Simulation summary

rev-vdW-DF2 predicts that TaF3 in Immm has a D_calc of 7.67 g/cm³, an energy relative to the most stable decomposition products of 316 meV/atom and a density of states at the Fermi energy of 0.38 per eV per atom.

r²SCAN+rVV10 predicts that AlSiCN in Pmn21, no. 31 has a formation energy from the elements of -0.94 eV atom⁻¹.

r²SCAN+rVV10 gives InTe3 in Cmcm, no. 63 a formation energy from the elements of -0.19 eV atom⁻¹.

AMSET without the carriers' screening of phonons (r²SCAN's bands fitted to HSE06's, with spin-orbit coupling) predicts that CdAs in Pbca, no. 61 (temperature: 900, bands: hse06, carriers: electrons, doping: 19) has an electron POP scattering rate at 900 K (undoped crystal) of 102.8 per ps and an AMSET-predicted Seebeck coefficient α at 900 K for 10¹⁹ cm⁻³ electron doping of -391 μV/K.

r²SCAN gives Re7Ir in P63/mmc a rigidity modulus of 209 GPa and an E of 533 GPa.

HSE gives YSiBrF4 in P21/m, no. 11 a computed direct gap E_g^dir of 3.05 eV and a computed band gap with SOC of 3.05 eV.

GGA-PBEsol predicts that Au10Ga2Al33N35 in P3m1 has a net spin moment of 0.00 μB/atom.

r²SCAN predicts that Ga2CuLi4 in R-3m, no. 166 has a net spin moment of 0.00 μB/atom.

r²SCAN+U gives W2GaZn2Pb2AgO12 in I41/acd, no. 142 a formation energy from the elements of -1.79 eV atom⁻¹.

r²SCAN+rVV10 predicts that MgAs2 in I4122, no. 98 has a rigidity modulus of 20 GPa and an E of 52 GPa.

Boltzmann equation in PET-MAD, on a structure that the potential relaxed and DFT didn't gives CdAgRbTeSe in Pnma, no. 62 (temperature: 300) a coherence (tunnelling) conductivity normalised to total κ_L at room temperature (BTE, MLIP force constants) of 27.06 %, a τ_4ph⁻¹/τ_tot⁻¹ for heat-carrying phonons at room temperature (machine-learned potential, Boltzmann equation) of 17.2 %, a phonon mean free path at 50% cumulative lattice thermal conductivity at room temperature (BTE, machine-learning potential) of 9.6 nm, a BTE-calculated a-axis lattice thermal conductivity κ_L at room temperature using a machine learning potential (MLP) of 0.40 W/(m·K), a κ_L along b at room temperature (BTE, MLIP) of 0.56 W/(m·K) and a κ_L along c at room temperature (MLIP-BTE) of 0.42 W/(m·K).

r²SCAN+rVV10 predicts that ZrSc2NaO2N2 in P63/mmc, no. 194 has a D_calc of 4.73 g/cm³, an energy relative to the most stable decomposition products of 46 meV/atom and an E_coh of 6.48 eV atom⁻¹.

Boltzmann equation in r²SCAN+U gives Cu3PrCePb2Sr2O10 in Cm, no. 8 (remark: without scattering by spins) an isotropically averaged lattice contribution to the thermal conductivity at room temperature (DFT+U, r2SCAN functional) of 2.01 W/(m·K).

DFT-LDA gives SnNb6As in F4132, no. 210 a D_calc of 9.20 g/cm³, an energy relative to the most stable decomposition products of 23 meV/atom and a density of states at the Fermi energy of 0.87 per eV per atom.

HSE predicts that Ge3As2P in C2/m has a computed direct gap E_g^dir of 0.91 eV.

HSE06 with spin-orbit coupling where it matters, averaged at 300 K, over all directions predicts that rhombohedral SnTe has a direction-averaged hole mass from HSE06 of 0.07 m_e. Measurements on SnTe (Fm-3m) find a hole mass of 0.07 m_e.

r²SCAN+rVV10 predicts that the (012) surface of WMoSe2S2 in Pmc21 (remark: may be polar) has a surface energy σ of 1.25 J/m².

r²SCAN+rVV10 gives In4CdAg3 in Amm2, no. 38 a net spin moment of 0.00 μB/atom.

G0W0@r²SCAN, with spin-orbit coupling where it matters, averaged at 300 K, over all directions predicts that NaSc2AsS2 in R3m (start: r²SCAN, carriers: electrons) has a ⟨m_e*⟩ (G₀W₀) of 0.55 m_e.

HSE predicts that IrInSr2O6 in C2/m, no. 12 has a computed E_gap of 1.39 eV.

HSE gives CdPbTe2 in P-421m, no. 113 a computed E_gap of 0.62 eV.

r²SCAN+U predicts that FeMnYO5 in Pbam, no. 55 has a V/N of 11.1 Å3/atom.

r²SCAN predicts that Al6Ca3N8 in Pbam, no. 55 has a D_calc of 3.14 g/cm³, an energy relative to the most stable decomposition products of 118 meV/atom and an E_coh of 5.25 eV atom⁻¹.

HSE predicts that PdRb2Te in Cmcm, no. 63 has a formation energy from the elements of -0.83 eV atom⁻¹.

r²SCAN with independent particles and HSE06's gap, where absorption reaches 1 per μm predicts that In4ZnLi2Se4S2 in P-3m1, no. 164 has a photon energy at which the absorption coefficient reaches 1 μm⁻¹ of 1.66 eV.

r²SCAN+rVV10 gives MgCd2PI3 in Pm a net spin moment of 0.00 μB/atom.

r²SCAN gives Ni4Co in I4/m, no. 87 a V/N of 10.5 Å3/atom.

r²SCAN with the gap of HSE06, with independent particles predicts that BiLaCa4Te4 in I4/m, no. 87 has an optical constant k of the film at 248 nm of 1.56 and a 248 nm refractive index (RI) of the film of 2.69.

Boltzmann equation in r²SCAN+U gives perovskite MnCaO3 in Pnma, no. 62 (remark: without scattering by spins) a lattice thermal conductivity anisotropy κ_max/κ_min at room temperature (r2SCAN+U, BTE) of 1.06, a lowest directional κ_L at room temperature (r2SCAN+U, phonon BTE) of 8.45 W/(m·K) and an isotropically averaged lattice contribution to the thermal conductivity at room temperature (DFT+U, r2SCAN functional) of 8.77 W/(m·K). In experiments on it, the thermal conductivity is 3.5 W/(m K) (orthorhombic perovskite, undoped, approximate).

r²SCANh gives Zn3As2 in Pnn2, no. 34 a computed E_gap of 0.30 eV. Measurements on Zn3As2 (phase not stated) find a band gap of 0.9 eV.

r²SCAN predicts that Hf6WO6N6 in R-3 has a D_calc of 10.76 g/cm³, an energy relative to the most stable decomposition products of 73 meV/atom and an E_coh of 7.36 eV atom⁻¹.

r²SCAN predicts that the (102) Mg2SiTe4 surface in I-4, no. 82 has a surface energy σ of 0.38 J/m².